First-principles data

ordered Sn0.25Si0.75O2 (R3m) was studied in HSE06@PBE, where its calculated smallest direct gap equals 5.229 eV.
Hf2CrN3 (C2/m) (Immm site ordering) was studied in MACE-MPA-0 (machine-learned potential), where its energy relative to the C2/c order equals -1.146 meV/atom.
Within GGA-PBEsol, PbAs2O6 (P-31m) (external pressure of 5 GPa) is found to have a calculated band gap of 2.30 eV.
Within GGA-PBEsol, Ir2ZnB2 (I4/mmm) is found to have a calculated band gap of 0.00 eV.
Th2FeS5 (C2/c) (no spin) was studied in GGA-PBEsol, where its energy relative to the ferromagnetic start equals 132.1 meV per Fe atom.
PbSbAsO6 (P312) was studied in GGA-PBE, where its lattice constant a equals 5.186 Å, its lattice constant c equals 5.505 Å, its density equals 6.472 g/cm³ and its mean distance to the nearest neighbour equals 1.977 Å.
Measurements on MgO (Fm-3m) find a formation enthalpy of -601.6 kJ/mol (298 K, microcrystal). Within DFT-LDA, h-BN-type MgO is found to have a formation energy of -2.98 eV per atom.
Sn8S3Se3Te2 (Pm) was studied in optB88-vdW, where its volume equals 30.5 Å³ per atom.